Calculated properties

vdW-DF2 run on SrGe2I6 [C2/m, no. 12], two-dimensional structure, 1-layer (remark: doubtful: it includes the strain energy of another functional's geometry) finished: formation energy = -1.03 eV/atom
r2SCAN+D3(BJ) run on ZrSn2S2Se4 [Cm, no. 8] finished: volume = 25.3 Å³/atom
r²SCAN run on Si7C3Ge4 [P1, no. 1], Bi dopant on a Si site (site 6 of 7), 1 of 14 replaced finished: lattice constant a = 3.612 Å, lattice constant b = 6.245 Å, lattice constant c = 10.83 Å, mean distance from the doped site to its 3 nearest neighbours = 2.459 Å, change in volume per atom = 4.536 %
DFT-LDA run on GaB2P3 [Cm, no. 8], S dopant on a P site (site 2 of 6), 1 of 12 replaced (remark: doubtful: it includes the strain energy of another functional's geometry) finished: substitution energy = 0.91 eV
r²SCAN run on Sb2SSeTe, Pb dopant on a Sb site (site 4 of 6) in a sheet, 1 of 18 replaced (remark: doubtful: the cells may differ in a second way, such as a distortion that only some of them made, so their differences needn't come from the stated change) finished: substitution energy = -0.79 eV
MS-PBEl run on barium palladium silicide (BaPdSi3) [I4mm, no. 107], (100)-oriented surface, 4.4-Å-thick slab (remark: doubtful: it includes the strain energy of another functional's geometry) finished: surface energy = 0.74 J/m2
r²SCAN run on Rh-Zn-Al compound RhZn2Al6 [P-62m, no. 189], (10-10)-oriented surface, 6.1-Å-thick slab finished: work function = 4.51 eV
r2SCAN+SOC run on Sc3CAs [Cmcm, no. 63], neutral As monovacancy, 30 atoms per supercell, pure elements as reference finished: formation energy = 4.08 eV
DFT-LDA run on Nb2Co2SiGe [P-4m2, no. 115] (remark: doubtful) finished: hole mass (harmonic mean over directions) = 0.549 m_e
mBEEF run on orthorhombic CaNbO3, (001)-oriented surface, 5.5-Å-thick slab finished: work function = 2.58 eV
MACE-MPA-0+D3(BJ) (machine-learned potential) run on hafnium zirconium chloride (HfZr3Cl8) [Cm, no. 8] finished: formation energy = -1.84 eV/atom
GGA-PBEsol run on In2Ga2BAs5 [R3m, no. 160] finished: elastic constant C33 = 150.4 GPa, elastic constant C44 = 32.75 GPa, Poisson's ratio (Hill average) = 0.284, Vickers hardness (empirical estimate) = 5.124 GPa, longitudinal speed of sound in a polycrystal = 4.540 km/s, transverse speed of sound in a polycrystal = 2.495 km/s
HSE run on MgB2C2 [Pnnm, no. 58], (001)-oriented surface, 9.7-Å-thick slab finished: ionization energy = 5.45 eV
r²SCAN run on trirutile zinc tantalate, Ru dopant on a Ta site, 1 of 8 replaced (remark: doubtful) finished: largest spin moment on one atom = 1.746 μB
HSE run on ScZn2 [P6/mmm], (11-20) surface, 4.3 Å film finished: calculated band gap = 0.00 eV
GGA-PBEsol run on Sr4Zn3Ga [Pmm2], neutral Ga vacancy, 32-atom cell finished: density of states within about 0.4 eV of the Fermi level = 0.858 states/eV per atom
BEEF-vdW run on V4AuC2S [P-6m2, no. 187], neutral S-on-Au antisite defect, supercell of 32 atoms finished: density of states within about 0.4 eV of the Fermi level = 0.697 states/eV per atom
MS2 run on Ti4MoWP4 [P4/m] (remark: doubtful: it includes the strain energy of another functional's geometry) finished: formation energy = -0.89 eV/atom
BLYP run on chromium nitride (Cr3N2), (0001)-oriented film, roughly 7 angstroms thick finished: density of states within about 0.2 eV of the Fermi level = 0.972 states/eV per atom
PET-MAD-S 1.6 (machine-learned potential) run on Ba2Ca7Se3Te6 [Cm, no. 8] finished: volume = 32.7 Å³/atom
MACE-MPA-0 (machine-learned potential) run on Ti-In compound Ti3In [Pmmn, no. 59] finished: volume = 18.2 Å³/atom
HSE run on V-W compound V5W11 [P4/mmm, no. 123], neutral W-on-vanadium antisite defect (site 2 of 3), tungsten-rich, 32 atoms/cell (remark: doubtful: it includes the strain energy of another functional's geometry) finished: formation energy = -0.24 eV
DFT-LDA run on Cu2ZnSnSe4 [I-42m], Li substituting for Cu, 1 in 10 (remark: doubtful: it includes the strain energy of another functional's geometry) finished: substitution energy = -1.66 eV
r²SCAN run on TaNb3C2 [Pmn21] finished: lattice constant a = 3.086 Å, lattice constant b = 10.96 Å, lattice constant c = 4.966 Å, density = 9.567 g/cm³, mean distance to the nearest neighbour = 2.178 Å, shortest distance between two atoms = 2.168 Å